Calculated properties

compound & symmetry & system & method & result \\
\hline
monoclinic InTaOBr$_{4}$ & C2 & freestanding sheet, 2-layer slab & hybrid DFT (HSE06) & theoretical energy band gap 1.6 eV \\
CsCaN3O6 & R3 & neutral Cs interstitial, 44-atom cell, from the pure elements & DFT-PBEsol & defect formation energy 1.5 eV \\